Simulation summary

- Ti4V2C3 [P31m]: mBEEF density of states within about 0.2 eV of the Fermi level 0.987 states/eV per atom
- AgCuO2 [Pmmm]: WC density of states within about 0.2 eV of the Fermi level 0.494 states/eV per atom, mean Fermi velocity 3.286 10⁵ m/s